DFT results

| crystal | system | functional | remark | mean length of the bonds involved in the stretch [angstrom] | Cartesian spring constant between the bonded atoms along the internuclear axis [eV/Å²] | share of the assigned vibration in the band [%] |
|---|---|---|---|---|---|---|
| β-Si3N4(0001) functionalized with NH2 at 6.0/nm² and NH at 6.0/nm² | band of the antisymmetric N-C stretch of CH3 bonded to N (mixed with the skeletal bend at Si bonded to two C and two N; rock of CH3 bonded to N; one mode per cell) at the reacting site after the step N-H* + SiMe3(NMe2) → N-SiMe2(NMe2)* + CH4, 1.5 nm² supercell | r²SCAN+rVV10 | the product may have lower forms | 1.453 | 20.5 | 57 |